First-principles data

| crystal | symmetry | system | theory | remark | shortest Nb–Nb bond length at peak stress among bonds present in the unstrained crystal [Å] | largest separation of initially neighboring niobium atoms at the highest stress reached [Å] |
|---|---|---|---|---|---|---|
| cubic Nb | Im-3m | (112)[11-1] shear loading, all other σij = 0 | r2SCAN meta-GGA | the structure may change to another form before the highest stress; past the first instability in r2SCAN | 2.74 | 3.66 |